Computed values

Task: estimate the r²SCAN result for CaPdSi$_3$ (Cmmm).
Answer: volume 18.3 Å³/atom

Task: estimate the GGA-PBEsol result for CaIn$_2$SiO$_6$ (Cc) (biaxially strained by -1.2% in the (001) plane).
Answer: energy relative to the unstrained cell 2.007 meV/atom and mean in-plane stress, positive in tension -1.898 GPa

Q: What does GGA-PBEsol give for Li$_5$PSe (P4/mmm)?
A: The electron effective mass is 0.46 m_e.

Task: estimate the HSE result for titanite-type CaGe$_2$O$_5$ (C2/c).
Answer: shortest distance from Ca to its first shell of neighbours 2.288 Å and longest distance from Ca to its first shell of neighbours 2.500 Å

Q: What does GGA-PBEsol give for Sc$_2$Ni$_6$B (Fm$\bar{3}$m) (uniaxially strained by +2.4% along [110])?
A: The density of states within about 0.2 eV of the Fermi level is 0.603 states/eV per atom, the energy relative to the unstrained cell is -0.595 meV/atom and the uniaxial stress, positive in tension is 0.710 GPa.

Task: estimate the HSE result for Mn$_3$ZnSeTe$_3$ (P3m1) (at the lattice parameters of Cd$_3$ZnSeTe$_3$).
Answer: onset of strong absorption (10 per μm) 3.296 eV, reflectance at 589 nm 20.65 %, refractive index at 589 nm 2.664, extinction coefficient at 589 nm 0.076, refractive index at 193 nm 1.982 and extinction coefficient at 193 nm 1.946

Q: What does PBEsol+U give for BaCaMnO$_4$ (I4mm)?
A: The largest spin moment on one atom is 3.003 μB.

Q: What does r²SCAN give for Li$_2$SiSe$_3$ (Cmc2$_1$)?
A: The onset of strong absorption (10 per μm) is 3.383 eV, the reflectance at 589 nm is 17.31 %, the refractive index at 589 nm is 2.425, the extinction coefficient at 589 nm is 0.000, the refractive index at 193 nm is 2.377 and the extinction coefficient at 193 nm is 1.615.

Q: What does PBEsol+DMFT give for InSnCrH$_6$ (P$\bar{6}$m2)?
A: The largest lasting moment of a d shell in the paramagnet is 1.285 μB, the largest instantaneous moment of a d shell is 2.102 μB and the mass enhancement of the quasiparticles is 3.744.

Q: What does GFN1-xTB (tight binding) give for SC16 gallium arsenide (Pa$\bar{3}$) (uniaxially strained by -1% along [110])?
A: The energy relative to the unstrained cell is 0.606 meV/atom and the uniaxial stress, positive in tension is -0.849 GPa.

Q: What does WC give for ordered Hg$_{0.25}$Zn$_{0.75}$Se (I$\bar{4}$2m)?
A: The hole mass (harmonic mean over directions) is 0.135 m_e.

Task: estimate the SOGGA result for YHfPt$_2$ (P4/mmm).
Answer: formation energy -1.05 eV/atom